Calculated properties

Crystal	Case	Method	Remark	ΔE_vac (P+ surface minus P− surface) [eV]
slab model of the orthorhombic Pca21 HfO2 (011) surface (free-standing, 8 cation layers)	polar axis c, with 1 HF taken up on each face per 37 Å² cell	PBEsol on r2SCAN+rVV10 geometries	not checked against measurements; it may have no barrier to the lower form; sensitive to the arrangement of H; only metastable	-2.07
a free-standing (001) film of 6 cation layers cut from polar orthorhombic (Pca21) Hf0.5Zr0.5O2	polar axis c, Hf and Zr in alternate planes, at +1.5% biaxial strain, with 1 × (OH⁻ added on the positive face and H⁺ added on the negative face) per 27 Å² cell	r2SCAN on r2SCAN+rVV10 geometries	not checked against measurements; sensitive to the arrangement of H	0.34